adsorbate-free Rh(111), surface Rh atom (bonded to 9 Rh, and to Cl of the adsorbate; level with the adsorbate-free surface's top heavy atom; one of 6 alike) beside reacted WCl6 (split into Cl5W (on Rh) and Cl (on Rh)), coverage 1.01 per nm²
functional: r²SCAN on r²SCAN+rVV10 geometries
remark: other products may be lower
Bader charge on Rh in the ground state: 0.10 e
Q_Bader of Rh (final state, incl. core-hole charge): -0.03 e
range of initial-state Rh 3d5/2 core-level shifts among like atoms (max − min): 0.28 eV